Simulation summary

Pd5Pt2 (C2/m) / SevenNet-l3i5 (machine-learned potential) / B0: 196 GPa
Mg2P3Sb (Cmc2_1) / r²SCAN / enthalpy of formation: -0.33 eV atom⁻¹
Ag2Cl6LiP (R3) / PBEsol (remark: doubtful) / harmonic average of the effective mass of holes over crystal directions: 1.458 mₑ
CSe2 (P4_2/mnm), +2.25% shear, axes [110] and [001] / HSE06+BSE / electron–hole binding energy of the lowest direct excitonic state: 2.228 eV
SSb2Te2 (Cm), at a pressure of 4.5 GPa / PET-OMAD-S+D3(BJ) (machine-learned potential) / V/N: 24.2 A^3/atom
CoCu3 (P4/nmm) / r2SCAN+rVV10 (remark: doubtful) / highest spin moment of any atom: 1.791 μB
InO3Si (P-31m), -3% strain along [1-100], no Poisson relaxation / mBJ / theoretical energy gap: 4.34 eV
Hg4PbS5 (I-4m2) / r²SCAN / V/N: 27.9 A^3/atom
AuNi2S4V (P-42m) / r²SCAN / enthalpy of formation: -0.60 eV atom⁻¹
LaTaN2O (Fmmm) / HSE06 (remark: doubtful) / conduction-band effective mass: 0.37 mₑ
CrO8RbTe2 (P-3) / vdW-DF2 (remark: doubtful: it relaxed to a cell whose proportions differ from the given one's by over 8%) / harmonic average of the effective mass of holes over crystal directions: 7.929 mₑ / highest spin moment of any atom: 2.616 μB
NbPtS6Sn (P3m1), at a pressure of 4 GPa / LAK / theoretical energy gap: 0.00 eV
La6N2Sn3 (I4/mmm) / MACE-MPA-0 (machine-learned potential) (remark: without LO-TO splitting) / highest Γ-point phonon frequency: 345 cm-1
Li2MgNa2Te4Zn (Cm), +3.6% strain applied along the [010] axis / r²SCAN / V/N: 27.7 A^3/atom
NbSe2Te2Zr (Cm) / vdW-DF-cx (remark: doubtful: it includes the strain energy of another functional's geometry) / enthalpy of formation: -0.88 eV atom⁻¹
CrMnMo2 (Fm-3m) / SOGGA11 / electronic DOS in a window of about ±0.2 eV centered on the Fermi energy: 1.099 states/eV per atom / ⟨vF⟩: 3.012 10⁵ m/s / VRH Young's modulus: 232.5 GPa / single-crystal elastic constant C11: 374.4 GPa / single-crystal elastic constant C12: 164.4 GPa / single-crystal elastic constant C44: 76.87 GPa
Al2Br5IK2 (P1), in the unit cell of K2In2IBr5 / GW (G0W0 from HSE06) / theoretical energy gap: 3.20 eV
Y2GeC (P63/mmc) / r²SCAN / V/N: 20.9 A^3/atom
Ge2NiPt (Pm), (100) in-plane biaxial strain of +2.4% / r²SCAN / theoretical energy gap: 0.00 eV
AlIn (Pmmn) / HSE06 (remark: doubtful: it includes the strain energy of another functional's geometry) / energy relative to the Pmma ordering: -19.83 meV atom⁻¹
HfZrCoSi2 (I-4m2) / MACE-MPA-0 (machine-learned potential) / single-crystal elastic constant C44: 65.32 GPa / Poisson's ratio (Voigt–Reuss–Hill average): 0.322 / polycrystalline longitudinal elastic wave velocity vl: 5.595 km s⁻¹ / vt (polycrystal): 2.867 km s⁻¹ / ΘD (elastic): 377.2 K
CH3F2NOS (P-1) / r2SCAN+D3(BJ) / V/N: 11.1 A^3/atom
Ba2O6PrRu (P4/mmm), +3% strain applied along the [100] axis / PBEsol (remark: doubtful) / electronic DOS in a window of about ±0.2 eV centered on the Fermi energy: 0.639 states/eV per atom / spin polarization near EF: 15.74 %
HfS4Se6Sn4 (P3m1) / rev-vdW-DF2 / V/N: 24.8 A^3/atom